First-principles data

We ran HSE06 hybrid DFT on CoB (space group Pnma) (+1.5% shear deformation between [001] and [010]) (remark: without LO-TO splitting) and found that its highest Γ-point phonon frequency is 731 cm⁻¹.
When GaAlIn4N6 (space group Pm) (-1% [100] uniaxial strain) is calculated with DFT (PBEsol), the elastic strain energy is 0.777 meV/atom and the longitudinal stress in uniaxial tension (+) or compression (−) is -1.788 GPa.
We ran DFT (PBEsol) on Cd4PbTe5 (space group Imm2) and found that its mean clamped-ion dielectric constant is 8.930 and its zero-frequency electronic refractive index (directional average) is 2.988.
When AlGaP2 (space group P3m1) is calculated with PBEsol on HSE06 bands + SOC, the direction-averaged μe at room temperature is 420.8 cm² V⁻¹ s⁻¹, the μn (⊥ c, T = 300 K) is 410.0 cm² V⁻¹ s⁻¹, the electron mobility along the c axis at room temperature is 442.4 cm² V⁻¹ s⁻¹, the electron mobility μe in the loading direction at room temperature is 410.0 cm² V⁻¹ s⁻¹, the average electron mobility perpendicular to the stress at room temperature is 426.2 cm² V⁻¹ s⁻¹ and the μp at room temperature (isotropic average) is 169.7 cm² V⁻¹ s⁻¹.
When BaPb4SnS6 (space group C2/m) is calculated with HSE06 hybrid DFT, the maximum zone-centre vibrational frequency of the computational cell is 242.4 cm⁻¹ and the Ba5SnS6–Pb5SnS6 mixing energy (C2/m endmembers as reference) is 3.722 meV/atom.
When Ag2BeGeS4 (space group I-4) is calculated with r2SCAN+D3(BJ)-ATM (remark: doubtful), the hole conductivity effective mass (directional harmonic mean) is 0.693 m₀.
We ran r2SCAN meta-GGA on ZrRuN (space group P4/nmm) and found that its heat of formation is -1.13 eV/atom.
We ran DFT-LDA on CuAuCa2P2 (space group P-6m2) and found that its heat of formation is -0.92 eV/atom.
When CsBrF (space group I4/mmm) is calculated with PET-MAD-S 1.6 (machine-learned potential), the volume is 31.0 Å^3/atom.
When LiKTe (space group P-6m2) is calculated with BLYP, the hole conductivity effective mass (directional harmonic mean) is 0.813 m₀.
When Ga4PAs2Sb (space group R3m) is calculated with DFT-LDA, the heat of formation is -0.27 eV/atom.
When Pd10TaZr (space group C2/m) is calculated with HSE06 hybrid DFT, the volume is 15.4 Å^3/atom.